* SnBi2Se2Te2 (R3m): rev-vdW-DF2 formation energy -0.31 eV/atom
* monoclinic Ba2BiTaO6: PBE density ρ 7.835 g/cm^3, mean nearest-neighbour (NN) spacing 2.185 angstrom, unit-cell edge length a 10.53 angstrom, unit cell dimension b 6.093 angstrom, c lattice constant 6.152 angstrom, angle between the a and c axes of the conventional cell 125.2 °
* PbSi7 (R3m): PET-OMat-S (machine-learned potential) (remark: without LO-TO splitting) ω_max(Γ) 482 1/cm
* ScGa2AlO6 (R3), -0.5% uniaxial strain along [11-20]: PBE V/N 10.2 Å³/atom